Calculated properties

[HSE06] HfNiSi (space group R-3m), (10-11) surface, 7.0 Å film (remark: doubtful: it includes the strain energy of another functional's geometry): surface energy γ = 2.13 J m⁻²
[LDA] (101) PuTe2 surface (space group P4/nmm), slab thickness = 7.8 Å: surface energy γ = 0.74 J m⁻²
[GGA-PBEsol] (11-20) TaVCrC2 surface (space group R3m), slab thickness = 8.9 Å: surface energy γ = 3.39 J m⁻²
[HSE06] (110) SrRh2As2 surface (space group P2_1/c), slab thickness = 7.8 Å (remark: doubtful: it includes the strain energy of another functional's geometry): surface energy γ = 0.70 J m⁻²
[r²SCAN] (010) ordered Hf0.2Ti0.8N surface (space group Immm), slab thickness = 8.6 Å: surface energy γ = 1.58 J m⁻²
[r2SCAN+SOC] (11-20) PdCuSn2 surface (space group P-3m1), slab thickness = 4.1 Å (remark: doubtful: it includes the strain energy of another functional's geometry): surface energy γ = 0.92 J m⁻²
[r²SCAN] (001) YCuS2 surface (space group P2_12_12_1), slab thickness = 18.5 Å: surface energy γ = 0.61 J m⁻²
[LDA] (001) Zr4CuSe4S4 surface (space group F-43m), slab thickness = 15.6 Å (remark: doubtful: it includes the strain energy of another functional's geometry): surface energy γ = 0.56 J m⁻²
[LDA] (11-20) RbCdIrCl6 surface (space group P312), slab thickness = 9.8 Å (remark: doubtful: it includes the strain energy of another functional's geometry): surface energy γ = 0.50 J m⁻²
[r²SCAN] (110) Y5Au4Al surface (space group P4/mmm), slab thickness = 5.0 Å: surface energy γ = 1.11 J m⁻²
[r²SCAN] BaO6Br2 (space group C2/c), (010) surface, 8.1 Å film: surface energy γ = 0.34 J m⁻²
[r2SCAN+D3(BJ)-ATM] (001) Ca2SiS4 surface (space group Fddd), slab thickness = 11.2 Å: surface energy γ = 0.54 J m⁻²
[HSE06] (100) RuPS surface (space group P2_1/c), slab thickness = 5.3 Å: surface energy γ = 1.43 J m⁻²
[SevenNet-l3i5 (machine-learned potential)] (11-20) MgBe2Zn2S5 surface (space group R3m), slab thickness = 7.3 Å: surface energy γ = 0.37 J m⁻²
[HSE06] Cu2AlBS4 (space group I-4), (100) surface, 5.1 Å film (remark: doubtful: the cells may differ in a second way, such as a distortion that only some of them made, so their differences needn't come from the stated change): surface energy γ = 0.75 J m⁻²
[GGA-PBEsol] (010) Cs2TlAs surface (space group P2_1/m), slab thickness = 9.9 Å: surface energy γ = 0.23 J m⁻²
[r²SCAN] CoPt (space group P4/nmm), (001) surface, 21.7 Å film: surface energy γ = 1.83 J m⁻²
[vdW-DF-C09] IrCuZnGa (space group I-4m2), (100) surface, 5.7 Å film (remark: doubtful: it includes the strain energy of another functional's geometry): surface energy γ = 2.12 J m⁻²
[HSE06] La3Pd2CuAl3 (space group P-62m), (10-10) surface, 18.8 Å film (remark: doubtful: it includes the strain energy of another functional's geometry): surface energy γ = 1.13 J m⁻²
[HSE03] GaAlAsSb (space group R3m), (11-20) surface, 8.4 Å film (remark: doubtful: it includes the strain energy of another functional's geometry): surface energy γ = 0.56 J m⁻²
[WC] (10-10) AgGa3Al surface (space group P6_3mc), slab thickness = 10.2 Å (remark: doubtful: it includes the strain energy of another functional's geometry): surface energy γ = 0.80 J m⁻²
[HISS] (11-20) MgLuAlO4 surface (space group R3m), slab thickness = 5.0 Å (remark: doubtful: it includes the strain energy of another functional's geometry): surface energy γ = 1.39 J m⁻²
[PET-OMat-S (machine-learned potential)] (010) AcLaS4 surface (space group Cm), slab thickness = 12.9 Å: surface energy γ = 0.51 J m⁻²
[GGA-PBEsol] (110) HfZrMoZn surface (space group F-43m), slab thickness = 9.3 Å: surface energy γ = 1.97 J m⁻²
[WC] (100) CuGa2AsTe2 surface (space group I-4m2), slab thickness = 6.2 Å (remark: doubtful: it includes the strain energy of another functional's geometry): surface energy γ = 0.58 J m⁻²
[r²SCAN] (100) Sc5HfN4 surface (space group C2/m), slab thickness = 13.4 Å: surface energy γ = 1.21 J m⁻²
[rev-vdW-DF2] (100) Rh2In2Sn surface (space group P4/mbm), slab thickness = 3.5 Å (remark: doubtful: it includes the strain energy of another functional's geometry): surface energy γ = 1.26 J m⁻²
[r²SCAN] (10-11) Co2Pd3 surface (space group R-3m), slab thickness = 9.2 Å: surface energy γ = 1.78 J m⁻²
[SevenNet-l3i5 (machine-learned potential)] (110) MnFe5Ni4 surface (space group P4mm), slab thickness = 6.9 Å: surface energy γ = 1.91 J m⁻²
[GGA-PBEsol] K2AuCoO4 (space group Amm2), (010) surface, 8.8 Å film: surface energy γ = 0.21 J m⁻²
[r2SCAN+D3(BJ)-ATM+SOC] (110) Mg2AuAg surface (space group Fm-3m), slab thickness = 11.5 Å: surface energy γ = 1.11 J m⁻²
[GGA-PBEsol] (11-20) Ba3Au surface (space group R-3m), slab thickness = 13.8 Å: surface energy γ = 0.44 J m⁻²